Simulation summary

compound  space group  functional  V/N [A^3/atom]
SbGa₃Se₄Te₂  Cm  HSE06  30.4